| compound | space group | case | theory | bulk elastic modulus [GPa] | experimental value |
|---|---|---|---|---|---|
| orthorhombic zirconium orthosilicate | Cmmm | - | DFT (PBEsol) | 248 | ZrSiO4 (phase not stated): bulk modulus 228 GPa |
| cubic Li3Au | Fm-3m | - | PW91 | 35 | - |
| PdSeS | P21/c | - | rev-vdW-DF2 | 51 | - |
| monoclinic HfZr7N8 | C2/m | - | MACE-MPA-0 (machine-learned potential) | 253 | - |
| tetragonal PbTiO2Se | P4/mmm | - | DFT (PBE) | 104 | - |
| monoclinic Ga3Al3NP5 | Cm | - | MACE-MPA-0+D3(BJ) (machine-learned potential) | 89 | - |
| trigonal cesium bismuth molybdate | P-3m1 | - | DFT (PBEsol) | 23 | - |
| rhombohedral PbZnTe2 | R-3m | - | DFT (PBEsol) | 53 | - |
| tetragonal CoPt2Ni9 | P4/mmm | - | EAM (force field) | 200 | - |
| orthorhombic BaPbZr2O6 | Pmm2 | - | SevenNet-l3i5 (machine-learned potential) | 125 | - |
| trigonal SnSi5C4Ge2 | P3m1 | - | PET-OMat-S (machine-learned potential) | 120 | - |
| Sc3GaC | Pm-3m | on the lattice of Sc3SnC | PET-MAD-S 1.6 (machine-learned potential) | 85 | - |